At the DFT (r2SCAN) level, Nb4Co3PtGe4 (Pm) shows an avg. distance from Co to its 12 NNs of 2.702 angstrom and an avg. distance from Pt to its 12 NNs of 2.764 angstrom. According to DFT-PBEsol, FeCoPd2Mn2Ni2 (P2/m) (remark: doubtful) has an avg. distance from Co to its 12 NNs of 2.511 angstrom and an avg. distance from Fe to its 12 NNs of 2.517 angstrom. According to DFT (r2SCAN), Ru4CoIr7 (C2) has an avg. distance from Co to its 12 NNs of 2.666 angstrom and an avg. distance from Ir to its 12 NNs of 2.687 angstrom. According to DFT (r2SCAN), Co2PdAu6 (C2/m) has an avg. distance from Co to its 12 NNs of 2.833 angstrom. According to DFT (r2SCAN), Co3CuNi (Cm) has an avg. distance from Co to its 12 NNs of 2.485 angstrom and an avg. distance from Cu to its 12 NNs of 2.493 angstrom. According to DFT (r2SCAN), Mn4Fe8CoNi (C2) has an avg. distance from Co to its 12 NNs of 2.608 angstrom and an avg. distance from Ni to its 12 NNs of 2.603 angstrom. According to DFT-PBEsol, CoRuCu16 (C2/m) has an avg. distance from Co to its 12 NNs of 2.518 angstrom and an avg. distance from Ru to its 12 NNs of 2.549 angstrom. According to DFT (r2SCAN), Rh3Co3Ru2 (P2/m) has an avg. distance from Co to its 12 NNs of 2.633 angstrom and an avg. distance from Ru to its 12 NNs of 2.639 angstrom. According to DFT-PBEsol, Ni10Au2InCo3 (Pmmm) has an avg. distance from Co to its 12 NNs of 2.541 angstrom. According to DFT (r2SCAN), Nb4CoPt3Ge4 (Pm) has an avg. distance from Co to its 12 NNs of 2.752 angstrom and an avg. distance from Pt to its 12 NNs of 2.813 angstrom. According to DFT-PBEsol, CoRhNi6Cu6 (Pm) has an avg. distance from Co to its 12 NNs of 2.520 angstrom and an avg. distance from Rh to its 12 NNs of 2.529 angstrom.